We ran ωB97M-V//ωB97X-D3(BJ) on the gas-phase dissociation WFCl → WF + Cl (remark: not checked against measurements; includes a large, rough spin-orbit shift; a ground state's spin is unsure) and found that its 0 K bond dissociation energy is 5.07 eV.